Calculated properties

[rev-vdW-DF2] the reaction N2* → 2 N* on Rh(111) precovered with 11.9 F per nm², 1.01 nm² cell (remark: not checked against measurements): energy of reaction with all species adsorbed separately = 1.23 eV